DFT results

According to r2SCAN, Sr3Fe2WO9 (C2/m, no. 12) has a Néel temperature of 341 K, a mean-field critical temperature of 746 K, a paramagnetic Curie temperature θp of -674 K, a magnon band width of 146 meV, a highest magnon speed of 11 km s⁻¹ and a minimum spin-wave velocity of 7.3 km s⁻¹. Measurements on Sr3Fe2WO9 (phase not stated) find a Néel temperature of 317 K.